Calculated properties

1. gaseous Si(nPr)F2, name: difluoro(propyl)silicon: ωB97M-V without VV10//ωB97X-D3(BJ) permanent dipole moment 2.53 D
2. hydroxylated monoclinic ZrO2(-111) with 4.5 bridging OH nm⁻², bis(ethylcyclopentadienyl)ruthenium adsorbed on a full inhibitor layer of (dimethylamino)trimethylsilane (bound by SiMe3(NMe2) + H* → SiC3H9* + C2H7N; 3.0 per nm²), less one molecule per cell,, 1.33 nm² cell: r2SCAN+rVV10 shortest C–Zr distance between the molecule and the surface (C in the molecule, Zr in the surface) 3.19 angstrom, z(Ru, precursor) − z(top heavy atom, undisturbed layer) 0.5 angstrom, net Bader charge on the adsorbed molecule 0.03 e
3. single N-for-O substitution in an amorphous oxide with cation composition In:Ga:Zn = 1:3:2, at an O site originally bonded to Ga at 1.89 Å, Zn at 1.99 Å, Zn at 1.99 Å, Zn at 2.00 Å: HISS (remark: a learned potential made the glass; not checked against measurements, and a related check on crystals missed; one site in one model) ΔE for filling V_O with ½N2 (q = 0 → -1, EF = E_CBM, negative if favorable) -0.54 eV, ΔE for filling V_O with ½N2 (q = +2 → -1, EF = E_CBM, negative if favorable) -0.99 eV
4. ordered inverse spinel dizinc stannate (P4_122), Al(Zn) center, on the 4a site with 6 O neighbours at a mean 2.13 Å, in the growth that favours it most, with chemical potentials relative to the elements of -4.29 eV for Al and -0.48 eV for Zn: r2SCAN with HSE06 band edges + a hydrogenic model with r2SCAN's band mass (remark: not checked against measurements) formation energy (charge 0, Fermi level at VBM) 0.61 eV
5. a-SiO2 with an OH site density of 4.1 sites/nm², reaction O-H* + Hf(MeCp)2Me(OMe) → O-Hf(MeCp)2(OMe)* + CH4 (Hf(MeCp)2Me(OMe) = methoxo(methyl)bis(methylcyclopentadienyl)hafnium) at a full inhibitor layer of butylphosphonic acid (bound by BuPO3H2 + OH* → PC4H10O3* + H2O; 3.4 per nm²), less one molecule per cell,, 1.45 nm² cell, gas at 10 Pa: transition-state theory on optB88-vdW//r2SCAN+rVV10 (remark: not checked against measurements; a spectator ligand has slipped on or left its metal; one patch of a glass that a learned potential made; the slab has a lower form; with estimated vibrations) log10 of the first-order rate constant for reaction of the adsorbed species, in s⁻¹, at 250 °C -0.5
6. gaseous HfBr3⁻, singlet, anion of: hafnium tribromide: r2SCAN-D4//ωB97X-D3(BJ) electronic energy of the triplet state with respect to the singlet state 0.19 eV
7. gas-phase reaction Hf(CH3O)(MeCp)2(CH3) + SiH3OH → Hf(OSiH3)(CH3O)(MeCp)(CH3) + MeCpH, second reactant: a molecular model of a lone silanol, in its smallest model; surface modeled: silica; MeCpH: 1-methylcyclopentadiene: PW6B95-D3(BJ)//ωB97X-D3(BJ) (remark: not checked against measurements) enthalpy change of the reaction at 298 K -12.9 kJ mol⁻¹
8. wurtzite Al0.75Sc0.25N with 4.17% Mg and 4.17% Hf on the cation sublattice, stress-free, one quasi-random Al32Sc12Hf2Mg2N48 cell: DFT-r2SCAN stiffened longitudinal acoustic velocity along c 8.60 km/s
9. fragmentation of gaseous GaCl2(OCH2CF3) into GaCl2 and OCH2CF3⁻ upon electron capture: B2GP-PLYP-D3(BJ)//ωB97X-D3(BJ) (remark: not checked against measurements) thermodynamic threshold energy at 0 K 1.37 eV
10. ferroelectric t-PbTiO3(001) (P4mm) between (001)-oriented platinum plates with no voltage across them, 17 cation planes thick, ending in PbO, fcc Pt strained to fit the film, abrupt single-domain model, with Ca in place of all the outermost cations at its top interface, polarized toward the top interface: PBEsol on r2SCAN+rVV10 geometries (remark: not checked against measurements; carriers spilled into the film in r2SCAN+rVV10, so barriers and fields reflect a pinned band edge, not the interface) out-of-plane electric field in the film (negative when opposite to the polarization) -3.9 MV/cm
11. amorphous In-Ga-Zn-O (In:Ga:Zn = 1:2:1), Zn atom (bonded to 4 O; 2.37 Å from the defect) at an O vacancy (charge +2; the missing O was bonded to 1 Ga and 3 Zn; nearest metals Zn at 2.2 Å, Zn at 2.4 Å, Ga at 2.7 Å, Zn at 2.9 Å and In at 3.5 Å): DFT-r2SCAN (remark: such values missed their lab check; a learned potential made the glass) ⁶⁷Zn NQCC (C_Q) 45.8 MHz, EFG tensor asymmetry 0.11
12. CH3C(CH2)CH3* → CH3C(CH)CH3* + H* on Cu(111): RPBE//rev-vdW-DF2 (remark: the reactant is unbound in this method, so this means little) transition-state energy relative to the adsorbed reactant 1.69 eV
13. underdense amorphous InGaZnO4 of density 5.53 g/cm³, O atom (bonded to 4 In; 2.97 Å from the defect) at an O vacancy holding two H (charge +2; as one H on metal and a hydroxyl; the missing O was bonded to 2 In and 2 Zn; nearest metals In at 1.9 Å, In at 2.1 Å, Zn at 2.4 Å, Zn at 3.1 Å and Ga at 3.6 Å): LAK on r2SCAN geometries (remark: such values missed their lab check; a learned potential made the glass) ¹⁷O quadrupole coupling C_Q (eQV_zz/h) 2.05 MHz
14. bulk α (corundum, R-3c) Al2O3: r2SCAN+rVV10 (remark: not checked against measurements) volume per cation 21.10 Å³
15. bare C54-TiSi2(001), reaction [C4H9O3P]H* + MoCl5 → [C4H9O3P]MoCl4* + HCl at a full inhibitor layer of butylphosphonic acid (bound by BuPO3H2 → PC4H10O3* + H*; 3.8 per nm²), 1.57 nm² cell, gas at 10 Pa: transition-state theory on optB88-vdW//r2SCAN+rVV10 (remark: not checked against measurements; each molecule is taken to wait as the bound ion; from a constrained structure, not a true saddle; the adsorbed precursor is ionized, so this holds only at about one per cell; the constraint may raise the top; the products lie above the transition state; the slab has a lower form; with estimated vibrations) Arrhenius activation energy for reaction from the adsorbed state (400 °C) 1.36 eV, log10 of the first-order rate constant for reaction of the adsorbed species, in s⁻¹, at 400 °C 0.5
16. amorphous GaZnO_x (Ga/Zn = 2/1), Ga atom (neighbours O at 1.81, 1.84, 1.89, 2.01 and 2.34 Å; nearest metal Zn at 2.86 Å; 4.71 Å from the defect) at an O vacancy (charge +1; the missing O was bonded to 2 Ga and 1 Zn; nearest metals Ga at 1.4 Å, Ga at 1.8 Å, Zn at 2.6 Å, Ga at 3.5 Å and Zn at 3.6 Å): DFT-r2SCAN (remark: not checked against measurements; a learned potential made the glass; this method's Ga and In couplings were 30 to 70% too small in two measured radicals; the isotropic part lacks core polarization; this form is never the stable one in HSE06) isotropic hyperfine parameter for ⁶⁹Ga 67.4 MHz, principal value of A(⁶⁹Ga) with the smallest magnitude 64.0 MHz, principal ⁶⁹Ga hyperfine coupling constant of intermediate magnitude 64.1 MHz, principal ⁶⁹Ga hyperfine coupling constant of largest magnitude 74.2 MHz